DFT results

compound & space group & system & method & mean outward shift of the defect site's first shell of neighbours [Å] & largest shift of a host atom [Å] \\
\hline
ZrRu2Sn & P4/mmm & neutral Zr-on-Ru antisite, 32-atom cell & r²SCAN & 0.075 & 0.080 \\